Simulation summary

NaLiPtO3 (space group P21/m) | r²SCAN | electron m* (∥ b): 0.93 mₑ | electron effective mass along a direction 3° from the reciprocal axis c*: 3.5 mₑ | effective electron mass at 3° to the a direction: 5.0 mₑ
K₃PmSb₂Te₆ (space group C2/m, #12) | HSE06 (remark: 4f levels left out) | theoretical E_g^dir: 2.13 eV | theoretical band gap in the presence of spin-orbit coupling: 1.81 eV | theoretical direct band gap with SOC: 2.01 eV
BaInVF₆ (space group P3m1, #156) | r2SCAN+U shifted to the HSE06 gap | direct absorption onset at α = 1 μm⁻¹: 3.41 eV | theoretical E_onset − E_g: 0.26 eV | direct absorption onset at α = 10 μm⁻¹: 5.86 eV | direct absorption coefficient at 589 nm: 0.00 per μm | photovoltaic efficiency limit of a 0.5 μm film from direct optical transitions: 0.5 %
BaCuFeCmO₅ (space group P4mm, #99) | r2SCAN+U shifted to the HSE06 gap | theoretical E_onset − E_g: 0.63 eV | direct absorption onset at α = 10 μm⁻¹: 3.40 eV | direct absorption coefficient at 589 nm: 0.00 per μm | photovoltaic efficiency limit of a 0.5 μm film from direct optical transitions: 2.8 %
Sr₃MgTc₂O₉ (space group P-3m1, #164) | r²SCAN | volume: 12.2 Å3/atom
CaPd₂Ag (space group P4/mmm, #123) | r²SCAN | free-carrier plasma energy without interband screening: 5.28 eV | minimum unscreened plasma energy over polarizations: 5.18 eV | lowest-energy plasmon: 8.61 eV | interband threshold energy E_ib: 0.87 eV | −ε_1/ε_2 at 633 nm: 0.14 | solar absorptance α_s (opaque): 46 %
RbLi2RuCl8 (space group P-1) | r2SCAN+rVV10 | n-type DOS effective mass: 13 mₑ | electron effective density of states (Nc) at room temperature: 1.2e+21 per cm³ | separation between the lowest conduction band and the next one of the same spin: 0.07 eV | m_h: 2.0 mₑ | effective hole mass for density of states calculations: 4.9 mₑ | effective density of states in the valence band at room temperature: 2.7e+20 per cm³
ordered Sr₀.₅Ca₀.₅Ag₂ (space group Imm2, #44) | r²SCAN | ε_1 at 633 nm: -11 | dielectric loss factor ε″ at 633 nm wavelength: 15
CsCuCrTe₂Se (space group P2₁/m, #11) | r2SCAN+rVV10 | V_zz at the Se nucleus: -5.33 ×10²¹ V/m² | selenium electric field gradient (EFG) asymmetry parameter: 0.05
potassium zirconate (space group Pnma, #62) | HSE06 | theoretical E_g^dir: 5.29 eV | theoretical band gap in the presence of spin-orbit coupling: 5.28 eV
Sc4SnAsSe2 (space group P2/m) | r²SCAN | lightness (L*): 68 | CIELAB a*: 1 | CIELAB b*: 1 | C*_ab: 2
WC-type zirconium monosulfide (space group P-6m2, #187) | r²SCAN | average Bader volume of Zr: 15.5 Å^3 | average Bader volume of S: 20.4 Å^3